Within DFT-r2SCAN, the C self-interstitial complexed with a substitutional Sn impurity in diamond (C) (in its lowest form at each charge) (remark: depends on the cell's size; the spin is unsure) is found to have an E(-/0) - E_VBM of 2.60 eV, a dε(0/-1)/dP, referenced to the VBM of 2 meV/GPa and a pressure coefficient of the energy separation from the (0/-1) level up to the CBM of 3 meV/GPa. Substitutional Ba on the Al site in tetragonal Al2SbAs (P-4m2) (an ordered alloy) was studied in DFT-HSE06 (remark: spin-orbit coupling matters here, and is left out; not checked against measurements), where its E(-/0) - E_VBM equals 0.57 eV and its E_CBM - E(-/0) equals 0.77 eV. A P interstitial in MgAl2O4 spinel was studied in G₀W₀@r²SCAN + r²SCAN relaxation energies (remark: a lower state may be missing; the host's gap may be too narrow; not converged with the cell's size; not checked against measurements), where its E(-/0) - E_VBM equals 5.94 eV. Substitutional N on the O site complexed with substitutional Ca on the Y site in cubic Y2O3 (Ia-3) (in its lowest form at each charge) was studied in DD-r²SCAN (remark: its two charges lie on unlike sites or axes; not checked against measurements), where its E(-/+) - E_VBM equals 2.75 eV, its dε(+1/-1)/dP, referenced to the VBM equals 7 meV/GPa and its pressure coefficient of the energy separation from the (+1/-1) level up to the CBM equals 22 meV/GPa. Ag on Hf's site in HfZrO4 (Pc) (net spin 0 μB at charge -1 and 1 μB at charge -2) was studied in DFT-HSE06, where its E(2-/-) - E_VBM equals 1.77 eV and its E_CBM - E(2-/-) equals 3.84 eV. Within G₀W₀@r²SCAN + r²SCAN relaxation energies, substitutional Pd on the Al site in monoclinic YAl3N4 (Cm) (an ordered alloy, on the 2a site with 4 N neighbours at a mean 1.95 Å) (remark: less sure for a partly filled d or f shell; an unsure finite-size correction; the host's gap may be too narrow; not converged with the cell's size; not checked against measurements) is found to have an E(2+/3+) - E_VBM of 0.51 eV. Within DFT-HSE06, Nb adatom on free-standing monolayer 2H-WS2 (remark: the same atoms are lower as another defect; such values missed their lab check) is found to have an E(0/+) - E_VBM of 1.25 eV, an E_CBM - E(0/+) of 1.11 eV, a vacuum-referenced (+1/0) charge transition level of -4.87 eV, an E(-/0) - E_VBM of 2.64 eV, an E_CBM - E(-/0) of -0.28 eV and a vacuum-referenced (0/-1) charge transition level of -3.48 eV. Ga on Si's site next to interstitial H in zinc-blende SiGe (F-43m) (an ordered alloy, net spin 1 μB at charge -1 and 0 μB at charge -2, in a metastable form at charge -1) was studied in DD-r²SCAN (remark: one charge is never the lowest (negative U); the pair isn't bound at some charges; depends on the cell's size), where its E(2-/-) - E_VBM equals 0.46 eV and its E_CBM - E(2-/-) equals 0.64 eV. Within HISS, substitutional Fe on the Hf site in hafnon (HfSiO4) (net spin 7 μB at charge +1 and 6 μB at charge 0, in a metastable form at charge +1) (remark: the spin is unsure; this method missed its lab check) is found to have an E(0/+) - E_VBM of 0.80 eV and an E_CBM - E(0/+) of 7.41 eV. O on B's site beside O on N's site in free-standing monolayer h-BN was studied in DFT-HSE06 (remark: the same atoms are lower as another defect; such values missed their lab check), where its E(0/+) - E_VBM equals -0.10 eV, its vacuum-referenced (+1/0) charge transition level equals -6.66 eV, its E(-/0) - E_VBM equals 4.83 eV and its vacuum-referenced (0/-1) charge transition level equals -1.74 eV. intralayer Ni interstitial in free-standing monolayer 1T-SnS2 was studied in dielectric-dependent range-separated hybrid r²SCAN (remark: the same atoms are lower as another defect; a charge between them is left out, and may be lower; such values missed their lab check), where its E(0/2+) - E_VBM equals 1.53 eV and its E_CBM - E(0/2+) equals 2.05 eV. Ge on Te's site in Mg3CdTe4 (P-43m) (an ordered alloy) was studied in DFT-HSE06 (remark: spin-orbit coupling matters here, and is left out; the host's gap may be too narrow), where its E(2-/-) - E_VBM equals 2.21 eV and its E_CBM - E(2-/-) equals 0.54 eV. Within DD-r²SCAN, Mg on In's site next to a vacancy of In in bixbyite In2O3 (Ia-3) (on the In site with 6 O neighbours at a mean 2.18 Å and the In site with 6 O neighbours at a mean 2.19 Å, net spin 4 μB at charge +2 and 3 μB at charge +1) (remark: the same atoms are lower as another defect; the host itself traps this carrier about as well) is found to have an E(+/2+) - E_VBM of 1.01 eV and an E_CBM - E(+/2+) of 2.51 eV. Within HISS, Be on Ga's site next to Ca on Ga's site in wurtzite GaN (P63mc) (net spin 1 μB at charge -1 and 0 μB at charge -2) (remark: the pair isn't bound at some charges; this method missed its lab check) is found to have an E(2-/-) - E_VBM of 1.80 eV and an E_CBM - E(2-/-) of 2.26 eV. Zr adatom on free-standing monolayer 2H-MoTe2 was studied in rev-vdW-DF2 (remark: the same atoms are lower as another defect; such values missed their lab check), where its E(-/0) - E_VBM equals 1.07 eV, its E_CBM - E(-/0) equals 0.04 eV and its vacuum-referenced (0/-1) charge transition level equals -4.01 eV. Within HISS, substitutional Co on the La site in hexagonal La2O3 (net spin 2 μB at charge -2 and 1 μB at charge -3) (remark: it has rearranged away from the named sites; the host itself traps this carrier about as well; this method missed its lab check) is found to have an E(3-/2-) - E_VBM of 5.64 eV and an E_CBM - E(3-/2-) of 0.25 eV.